Calculated properties

MgMnV(PO4)2F2 (001) surface (#2), terminated by half a layer of MgMn over O by r2SCAN meta-GGA => E_vac − EF 6.42 eV
CaGa2 (0001) surface (#194), terminated by Ga over Ga by r2SCAN meta-GGA => E_vac − EF 3.92 eV
CePd2As2 (101) surface (#139), terminated by Ce over Pd by r2SCAN meta-GGA => E_vac − EF 3.16 eV
Ge7Si25 (P1), (010) surface, ending in Ge2Si6 over Ge2Si6 and GeSi7 by r2SCAN meta-GGA => E_vac − EF 4.81 eV
Ba2BiZrO6 (010) surface (#2), terminated by half a layer of Bi over O by r2SCAN meta-GGA => E_vac − EF 3.02 eV
SrMgAu2Ga (101) surface (#119), terminated by Mg over Au by r2SCAN meta-GGA => E_vac − EF 3.51 eV
SrPd2Bi2 (100) surface (#129), terminated by SrPd2Bi2 over SrPd2Bi2 by r2SCAN+rVV10 => E_vac − EF 3.98 eV
Y2AuAl6Si4 (R-3m), (10-14) surface, ending in Si over YAl2 by r2SCAN meta-GGA => E_vac − EF 4.11 eV
Y3Ir2 (001) surface (#140), terminated by half a layer of YIr over 4 Y by r2SCAN meta-GGA => E_vac − EF 3.04 eV
MgZrPt2 (110) surface (#225), terminated by MgZrPt2 over MgZrPt2 by r2SCAN meta-GGA => E_vac − EF 4.01 eV
SrMg11Ag (C2/m), (010) surface, ending in 2 Mg over 2 Mg and 2 Mg by r2SCAN meta-GGA => E_vac − EF 3.56 eV
ScNiCuSi2 (I-4m2), (101) surface, ending in Cu over Si by r2SCAN meta-GGA => E_vac − EF 4.87 eV